formula & space group & case & theory & charge-state transition level (+1/0) referenced to the VBM [eV] & charge-state transition level (+1/0) under the CBM [eV] \\
\hline
trigonal YCuTe$_{2}$ & #156 & Cu$_{i}$ & DD-RSH-CAM & 1.17 & 0.03 \\